First-principles data

[r2SCAN+rVV10] BaIn2Te4 in I422: net magnetic moment = 0.00 μB/atom
[r2SCAN meta-GGA] Li2CdSb in F-43m: net magnetic moment = 0.00 μB/atom